Computed values

HISS predicts that a neutral Co antisite on the Ga site (site 2 of 3) in Ga3CoY4 (Pmm2) (32 atoms/cell) has an electronic density of states near the Fermi level (within about 0.4 eV) of 0.688 states/eV per atom.
rev-vdW-DF2 predicts that a Ta dopant on a Zr site in rocksalt ZrN (1 in every 27 substituted) has an electronic density of states near the Fermi level (within about 0.4 eV) of 0.322 states/eV per atom.
r²SCAN gives Sn4Au2Pd (C2/m) an electronic density of states near the Fermi level (within about 0.4 eV) of 0.388 states/eV per atom.
r²SCAN gives Al3IrHf2 (P63/mmc) an electronic density of states near the Fermi level (within about 0.4 eV) of 0.746 states/eV per atom.
PBEsol gives a Pt dopant on a Ni site in Ni2HfSi2 (I4/mmm) (1 in every 10 substituted) an electronic density of states near the Fermi level (within about 0.4 eV) of 0.541 states/eV per atom.
SG4 gives Li2ZrCoCu2Al3 (Amm2) an electronic density of states near the Fermi level (within about 0.4 eV) of 0.555 states/eV per atom.
r²SCAN gives AlFe2Ge (Pm-3m) an electronic density of states near the Fermi level (within about 0.4 eV) of 0.868 states/eV per atom.
TM predicts that In3Pd3Mg (R-3m) has an electronic density of states near the Fermi level (within about 0.4 eV) of 0.409 states/eV per atom.